DFT results

Crystal & Symmetry & Theory & Unscreened plasma energy of free electrons [eV] & Least unscreened plasma energy over polarisations [eV] & Lowest plasmon [eV] & Sunlight absorbed by an opaque piece [%] & Daylight through a 10 nm film [%] & Width of hyperbolic range [eV] \\
\hline
Sc5Pt2 & Ibam & r²SCAN & 1.96 & 1.69 & 12.47 & 51 & 34 & 0.00 \\